First-principles data

* low-density a-InGaZnO4 (ρ = 4.75 g/cm³), O atom (bonded to 1 In, 1 Ga and 1 Zn; 1.98 Å from the defect) at interstitial H (charge +1; as a hydroxyl; nearest metals In at 2.6 Å, In at 2.6 Å, In at 3.0 Å, Ga at 3.0 Å and Zn at 3.3 Å): HSE06 on r2SCAN geometries (remark: such values missed their lab check; a learned potential made the glass) ¹⁷O QCC (C_Q) -4.98 MHz